Pt5Se4 (P21/c), -3% biaxial strain in the (001) plane; DFT (PBEsol); calculated band gap 0.00 eV
lithium chloride (LiCl) (P6_3mc); HSE06 hybrid DFT; calculated band gap 7.19 eV; vs expt.: LiCl (rock salt, Fm-3m): band gap = 9.4 eV (mostly low-temperature values)